Calculated properties

crystal & system & theory & remark & BE(Si 2p3/2) relative to E$_{vac}$ of the surface prior to adsorption (single-line experimental calibration) [eV] & Si 2p3/2 binding energy shift relative to the substrate peak [eV] & initial-state term of ΔE$_{B}$(Si 2p3/2) relative to the substrate line [eV] & core-hole screening contribution to the Si 2p3/2 BE shift relative to the substrate signal [eV] \\
\hline
Si(100)-(2×1) with one OH and one H coadsorbed on each dimer in a non-alternating arrangement along the row & surface Si atom (bonded to 3 Si, and to F of the adsorbate; 1.5 Å below the adsorbate-free surface's top heavy atom) beside reacted XeF2 (split into Xe (with no bond to the surface) and 2 × F (on Si)), areal coverage of 0.85 per square nanometer & r²SCAN ΔSCF on r²SCAN+rVV10 geometries & its lab check passed, but had no case like this; other products may be lower & 104.85 & 1.28 & 0.87 & 0.41 \\